Compound, Symmetry, Theory, Net moment [μB/atom]
CaGa2S4, "Cccm, orthorhombic", r2SCAN+rVV10, 0.00
Zn8NiTa15N32, "C2, monoclinic", r2SCANh, 0.00
Rb3KCdCl6, "R-3c, rhombohedral", r2SCAN+rVV10, 0.00
MnFe6Al5, "Cmmm, orthorhombic", r²SCAN, 0.00